amorphous 81Nb₂O₅-19Bi₂O₃ (mol%) by r2SCAN+rVV10 (remark: a learned potential made the glass) -> mean coordination of the cations 5.66, mean bond length 2.032 Å, formation energy -2.64 eV/atom